Within DD-r2SCAN, a Fe interstitial defect in α-quartz SiO2 (spin-polarized, total moment 3 μB at charge state -1 and 2 μB at charge state -2, not the lowest-energy structure but a metastable one at charge state -2) (remark: one vibration describes it poorly; the carrier changes its orbital on the way; a real capture probably passes through an excited state; such barriers missed their lab check, and real ones can be far lower) is found to have a classical e⁻ capture barrier (CCD curve crossing, q_initial = -1) of 1.04 eV.

Within HSE06-D3(BJ)//r2SCAN+rVV10, the reaction O-H* + WF6 → O-WF5* + HF (first ligand exchange) on a-InGaZnO4 with 6.9 OH/nm² (1.16 nm² surface cell) (remark: not checked against measurements; one patch of a glass that a learned potential made; other bonds change too) is found to have an E_ads of the unreacted molecule (negative = bound) of -1.72 eV, a reaction energy ΔE, separated reactants → separated products of -1.08 eV, a reaction energy from separated reactants to adsorbed products, before desorption of -1.86 eV and an E_des of the gaseous product of 0.78 eV.